Simulation summary

With r2SCAN meta-GGA, we obtain for ditantalum silicide (No. 164) an electronic density of states near the Fermi level (within about 0.4 eV) of 0.396 states/eV per atom and a maximum zone-centre phonon frequency ω_max of the modelled cell of 431.0 cm^-1.
Calculations on AlSnSeS (No. 46) with revTPSS yield an electronic density of states near the Fermi level (within about 0.4 eV) of 0.298 states/eV per atom.
With rVV10, we obtain for ordered TiTe2.5Se0.5 (No. 6) an electronic density of states near the Fermi level (within about 0.4 eV) of 0.385 states/eV per atom, a G_VRH of 17.77 GPa, a polycrystalline Young's modulus (Hill) of 45.96 GPa, a maximum zone-centre phonon frequency ω_max of the modelled cell of 249.9 cm^-1, an enthalpy of mixing ΔH_mix from the P21/m end members TiSe3 and TiTe3 of 0.294 meV per atom and a ν_VRH of 0.293.
With optB88-vdW, we obtain for NbAuZn2 (No. 65) an electronic density of states near the Fermi level (within about 0.4 eV) of 0.419 states/eV per atom.
Calculations on RuPt (No. 123) with DFT-LDA yield an electronic density of states near the Fermi level (within about 0.4 eV) of 1.264 states/eV per atom.
With HSE12, we obtain for LaPt2Zn2 (No. 69) an electronic density of states near the Fermi level (within about 0.4 eV) of 0.367 states/eV per atom.
Calculations on TaMoB2 (No. 5) with r2SCAN meta-GGA yield an electronic density of states near the Fermi level (within about 0.4 eV) of 0.337 states/eV per atom.
Calculations on V3CrSe8 (No. 164) with r2SCAN+rVV10 (remark: doubtful: two programs disagree under rVV10) yield an electronic density of states near the Fermi level (within about 0.4 eV) of 0.526 states/eV per atom and an enthalpy of mixing ΔH_mix from the P-3m1 end members VSe2 and CrSe2 of 4.867 meV per atom.
Calculations on MgMoSe4 (No. 15) with r2SCAN meta-GGA yield an electronic density of states near the Fermi level (within about 0.4 eV) of 0.333 states/eV per atom.
Calculations on In2Ga3P3Te3 (No. 25) with AM05 yield an electronic density of states near the Fermi level (within about 0.4 eV) of 0.107 states/eV per atom.
With r2SCAN+D3(BJ), we obtain for Hf4S5Te3 (Pm) (+1.6% uniaxial strain along [100]) an electronic density of states near the Fermi level (within about 0.4 eV) of 0.121 states/eV per atom, a total energy per atom referenced to zero strain of 2.171 meV per atom and a uniaxial stress σ (positive in tension) of 1.691 GPa.
Calculations on YMgB4 (No. 191) (superlattice period 2 + 2) with HISS yield an electronic density of states near the Fermi level (within about 0.4 eV) of 0.193 states/eV per atom.
With DFT (PBEsol), we obtain for nine-layer rhombohedral barium ruthenium trioxide (-0.8% strain applied along the [0001] axis) an electronic density of states near the Fermi level (within about 0.4 eV) of 0.594 states/eV per atom, a total energy per atom referenced to zero strain of 0.589 meV per atom and a uniaxial stress σ (positive in tension) of -1.723 GPa.
With r2SCAN+SOC, we obtain for HfTi2InC (P4/mmm) an electronic density of states near the Fermi level (within about 0.4 eV) of 0.695 states/eV per atom.
Calculations on ZrTa5Al3C3 (No. 8) with r2SCAN+SOC yield an electronic density of states near the Fermi level (within about 0.4 eV) of 0.262 states/eV per atom and an enthalpy of mixing ΔH_mix from the R3m end members Zr2AlC and Ta2AlC of -12.65 meV per atom.
Calculations on NiAs-type cobaltous sulfide (No. 194) with HSE06 hybrid DFT yield an electronic density of states near the Fermi level (within about 0.4 eV) of 0.328 states/eV per atom and a maximum zone-centre phonon frequency ω_max of the modelled cell of 400.0 cm^-1.
With HSEsol, we obtain for SnGe8C3 (No. 25) an electronic density of states near the Fermi level (within about 0.4 eV) of 0.120 states/eV per atom.
With rVV10, we obtain for Pt3NbSe2Te6 (No. 156) an electronic density of states near the Fermi level (within about 0.4 eV) of 0.630 states/eV per atom.
Calculations on Ta4ZrNbW2Co4 (No. 38) (-0.75% equibiaxial strain in (001)) with DFT-LDA yield an electronic density of states near the Fermi level (within about 0.4 eV) of 0.961 states/eV per atom.
With DFT-LDA, we obtain for Mg4PtAu3Sb4 (No. 215) (remark: doubtful) an electronic density of states near the Fermi level (within about 0.4 eV) of 0.172 states/eV per atom.
Calculations on Ba2Mg2CuAg (Imma) with r2SCAN meta-GGA yield an electronic density of states near the Fermi level (within about 0.4 eV) of 0.710 states/eV per atom, a maximum zone-centre phonon frequency ω_max of the modelled cell of 232.2 cm^-1 and an enthalpy of mixing ΔH_mix from the P4/nmm end members BaMgCu and BaMgAg of 4.665 meV per atom.
With DFT (PBEsol), we obtain for Hf2ZnIn (No. 123) an electronic density of states near the Fermi level (within about 0.4 eV) of 0.778 states/eV per atom and a maximum zone-centre phonon frequency ω_max of the modelled cell of 189.9 cm^-1.
Calculations on HfZrSn2S8 (No. 12) with DFT-LDA yield an electronic density of states near the Fermi level (within about 0.4 eV) of 0.196 states/eV per atom.
With rSCAN, we obtain for VMo (No. 221) an electronic density of states near the Fermi level (within about 0.4 eV) of 0.827 states/eV per atom and a ΔH_mix from the Im-3m end members Mo and V of -133.2 meV per atom.
Calculations on Ni2Ga2Si (No. 12) with r2SCAN meta-GGA yield an electronic density of states near the Fermi level (within about 0.4 eV) of 0.258 states/eV per atom and a maximum zone-centre phonon frequency ω_max of the modelled cell of 379.0 cm^-1.
Calculations on ordered PtSi0.75Ge1.25 (No. 215) with rMS-RPBEl yield an electronic density of states near the Fermi level (within about 0.4 eV) of 0.351 states/eV per atom.
Calculations on ScHfNi2 (Cmmm) with SCAN+rVV10 yield an electronic density of states near the Fermi level (within about 0.4 eV) of 0.738 states/eV per atom.
With DFT (PBEsol), we obtain for CoCu2Ni (No. 12) an electronic density of states near the Fermi level (within about 0.4 eV) of 0.975 states/eV per atom, a spin polarisation near the Fermi level of -49.21 %, a maximum zone-centre phonon frequency ω_max of the modelled cell of 297.1 cm^-1, a largest local spin magnetic moment μ_spin of 1.601 μB and an enthalpy of mixing ΔH_mix from the R-3m end members CoNi3 and CoCu3 of 28.87 meV per atom.
Calculations on Ba3Sc2ZrO9 (P-3m1) with DFT-LDA yield an electronic density of states near the Fermi level (within about 0.4 eV) of 0.812 states/eV per atom.
Calculations on Sr4Pd4Sb3As (No. 44) with HSE06 hybrid DFT (remark: doubtful) yield an electronic density of states near the Fermi level (within about 0.4 eV) of 0.447 states/eV per atom.
Calculations on AuPbBi (No. 216) with HSE06 hybrid DFT (remark: doubtful) yield an electronic density of states near the Fermi level (within about 0.4 eV) of 0.304 states/eV per atom.
With DFT (PBEsol), we obtain for Be2SnPbPAs3 (No. 1) an electronic density of states near the Fermi level (within about 0.4 eV) of 0.064 states/eV per atom and an enthalpy of mixing ΔH_mix from the C2 end members Be2Sn2PAs3 and Be2Pb2PAs3 of 1.175 meV per atom.